formula; space group; case; method; remark; calculated max. energy gap near EF [eV]; calculated gap between the highest occupied and lowest unoccupied levels [eV]; total magnetization of the cell [μ_B]; largest atomic spin magnetic moment [μ_B]
Pt3MnO8; -; v_O^0 defect (next to 1 Mn and 2 Pt) in a sheet, 36-atom host supercell; HISS; not the ground state; 1.657; 1.657; 9; 3.178
TaSr3LiO6; R-3c, no. 167; v_Ta^0 defect, 44-atom host supercell; HSE; -; 4.050; 0.383; 5; 0.692